Computed values

Within r2SCAN, calcium impurity atoms dissolved in Ru (elemental ruthenium) (P6_3/mmc, hexagonal) (remark: this method missed its lab check on differences between solutes) is found to have an equilibrium vacancy-mechanism diffusion activation energy Q, measured from its lowest-energy site of 4.28 eV. Yttrium impurity atoms dissolved in Zr (zirconium) (P6_3/mmc, hexagonal) was studied in optB86b-vdW on r2SCAN geometries (remark: the same calculation in r2SCAN missed its lab check on differences between solutes), where its equilibrium vacancy-mechanism diffusion activation energy Q, measured from its lowest-energy site equals 2.63 eV. Platinum impurity atoms dissolved in Re (rhenium) (P6_3/mmc, hexagonal) was studied in r2SCAN (remark: this method missed its lab check on differences between solutes), where its equilibrium vacancy-mechanism diffusion activation energy Q, measured from its lowest-energy site equals 5.41 eV. Dissolved Bi in Al (Fm-3m) was studied in PBEsol on r2SCAN geometries (remark: the same calculation in r2SCAN missed its lab check on differences between solutes), where its equilibrium vacancy-mechanism diffusion activation energy Q, measured from its lowest-energy site equals 0.91 eV. Dissolved Ga in Ta (Im-3m) was studied in RPBE on r2SCAN geometries (remark: the same calculation in r2SCAN missed its lab check on differences between solutes), where its equilibrium vacancy-mechanism diffusion activation energy Q, measured from its lowest-energy site equals 3.40 eV. Dissolved K in Nb (Im-3m) was studied in PBEsol on r2SCAN geometries (remark: the same calculation in r2SCAN missed its lab check on differences between solutes), where its equilibrium vacancy-mechanism diffusion activation energy Q, measured from its lowest-energy site equals 2.76 eV. Within optB86b-vdW on r2SCAN geometries, rhodium impurity atoms dissolved in W (wolfram) (Im-3m, cubic) (remark: the same calculation in r2SCAN missed its lab check on differences between solutes) is found to have an equilibrium vacancy-mechanism diffusion activation energy Q, measured from its lowest-energy site of 4.37 eV.